Computed values

Au3 In3 Sb1 (No. 148) was studied in DFT-PBEsol, where its density of states within about 0.4 eV of the Fermi energy equals 0.370 states/eV per atom.
Neutral In on the Pd site (In_Pd) (site 1 of 5) in In3 Pd12 W1 (No. 123) (32-atom simulation cell) was studied in DFT-PBEsol, where its density of states within about 0.4 eV of the Fermi energy equals 0.549 states/eV per atom.
O4 Sn1 Zr1 (No. 109) was studied in DFT-PBEsol, where its formation energy from the elements equals -2.6 eV/atom.
The (110) face of Ru2 W1 Zn1 (No. 123) (thickness t = 8.6 Å) was studied in hybrid DFT (HSE06), where its work function Φ equals 4.9 eV.
Within mBEEF, Cu replacing Ni (Cu_Ni) in Al1 Ni1 Ru1 Ti1 (No. 216) (1 of 8 replaced) (remark: doubtful: it includes the strain energy of another functional's geometry) is found to have a substitutional energy of 0.8 eV.
Hf2ZrNi4Si4 (Immm) was studied in r2SCAN+rVV10, where its density of states within about 0.4 eV of the Fermi energy equals 0.341 states/eV per atom.
The (110) face of Au1 Bi1 Sn1 (No. 216) (thickness t = 7.2 Å) was studied in hybrid DFT (HSE06) (remark: doubtful: the k-mesh, or the interpolation on it, may be too coarse), where its work function Φ equals 4.2 eV.
Within r2SCAN+rVV10, a (110)-cut slab of In1 P1 (~10 Å thick) is found to have an electron affinity χ of 4.1 eV.
A neutral interstitial N atom (N_i) in In5 Rh1 (No. 51) (24-atom cell, Rh-rich growth conditions) was studied in r2SCAN+SOC (remark: doubtful: it includes the strain energy of another functional's geometry), where its energy of formation equals 1.1 eV.
Within hybrid DFT (HSE06), the (11-20) face of Rb1 Sb1 Te2 (No. 160) (thickness t = 8.9 Å) is found to have a computed band gap of 1.8 eV.
Within DFT (r2SCAN), Bi1 Cl1 O2 Sr1 (No. 11) is found to have a V/N of 22 A^3/atom.
Within HISS, neutral In on the Te site (In_Te) (site 1 of 3) in Ga2 In3 Te5 (No. 12) (30-atom simulation cell) is found to have a density of states within about 0.4 eV of the Fermi energy of 0.286 states/eV per atom.
Within DFT-PBEsol, Ag4 Ca1 Ge3 Sc1 Sr1 (No. 24) is found to have a formation energy from the elements of -0.4 eV/atom.
Within DFT (r2SCAN), the (100) face of Ca1 Ga2 In2 (No. 139) (thickness t = 9.1 Å) is found to have a surface energy of 0.6 J m-2.
Within hybrid DFT (HSE06), Al5 Ta1 Ti4 (No. 123) is found to have a computed band gap of 0.0 eV.
A neutral N interstitial in Ca3AsP2 (P-62m) (36-atom cell) was studied in DFT (LDA) (remark: doubtful: the moment doesn't fit the electron count, so bands are partly filled on this k-mesh), where its total spin magnetic moment of the cell equals 0.719 Bohr magnetons and its largest local magnetic moment (spin contribution) equals 0.231 Bohr magnetons.
Co4 Ga3 Ta1 (No. 139) was studied in DFT (r2SCAN), where its unit cell dimension a equals 4.112 Å, its lattice parameter c equals 11.63 Å, its density ρ equals 10.57 g/cm³, its mean distance to the closest neighbouring atom equals 2.507 Å and its closest atom–atom distance equals 2.497 Å.
Nb3 S4 (No. 164) was studied in DFT (LDA), where its density of states within about 0.4 eV of the Fermi energy equals 0.328 states/eV per atom.
As3 In5 P1 Sb1 (No. 44) was studied in TM (remark: doubtful: it includes the strain energy of another functional's geometry), where its formation energy from the elements equals -0.1 eV/atom.
The (110) face of Au1 Pt2 (No. 139) (thickness t = 9.9 Å) was studied in BEEF-vdW, where its density of states within about 0.2 eV of the Fermi energy equals 1.333 states/eV per atom.
Within r2SCAN+D3(BJ), Sc1 Se3 Si1 (No. 148) is found to have a V/N of 24 A^3/atom.
Zn replacing Ga (Zn_Ga) (site 2 of 3) in Al3 As1 Ga3 Sb5 (No. 156) (1 of 12 replaced) was studied in hybrid DFT (HSE06) (remark: doubtful), where its computed width of the largest electronic gap close to E_F equals 0.820 eV.
Within hybrid DFT (HSE06), the (001) face of In1 Sb1 (No. 136) (thickness t = 11.6 Å) is found to have an electron affinity χ of 4.1 eV. Measurements on In1 Sb1 (F-43m) find an electron affinity of 4.59 eV (300 K).
Within PBEsol+D3(BJ), a sheet of MgI2 (P3m1) (4 layers) is found to have an average electron effective mass of 0.63 m_e.